Computed values

DFT-r2SCAN predicts that MoPt3 (#123) has a cell length a of 2.755 angstrom and a lattice parameter c of 8.014 angstrom. As measured, it has a = 3.897, c = 3.936 Å. DFT-PBEsol gives the (100) surface of LaCoN3 (P-1) (4.0 Å film) a surface energy per unit area of 0.59 J/m2. DFT-HSE06 predicts that La3N3Ni2P2 (#139) has an electronic density of states near the Fermi level (within about 0.2 eV) of 0.256 states/eV per atom. HSEsol gives a (11-20)-oriented surface of LuO3Y (#161) (11.4 Å film) a calculated band gap of 4.64 eV. DFT-r2SCAN predicts that Al6C3N2 (#166) has a calculated highest occupied to lowest unoccupied eigenvalue gap of 0.026 eV. DFT (LDA) predicts that the Si(In) defect (site 2 of 2) in Ag15AuIn4 (#123) (1 in 8) (remark: doubtful: it includes the strain energy of another functional's geometry) has a substitution energy of 0.83 eV. GAM gives wurtz-stannite Cu2HgS4Si a calculated widest DOS gap near the Fermi level EF of 0.883 eV and a calculated highest occupied to lowest unoccupied eigenvalue gap of 0.883 eV. OFR2 gives S substituting for N (site 1 of 3) in ZrNb2N3 (P-6m2) (1 in 24) (remark: doubtful: it includes the strain energy of another functional's geometry) a substitution energy of 3.10 eV. BEEF-vdW predicts that a (11-20) film of ordered Cs0.8K0.2H (about 9 Å thick (on the ordered crystal's own axes)) has an ionization potential of 3.29 eV. HISS gives Al4NiPt2 (#166) a calculated band gap of 0.00 eV. DFT-HSE06 predicts that the neutral V(Zr) defect in LaTe3Zr (#12) (30-atom cell, from the pure elements) (remark: doubtful: it includes the strain energy of another functional's geometry) has a defect formation enthalpy ΔHf of 1.90 eV. DFT-PBEsol predicts that the Ga(Zn) defect in Al2Cu2Zn (#13) (1 in 6) has an electronic density of states near the Fermi level (within about 0.4 eV) of 0.222 states/eV per atom.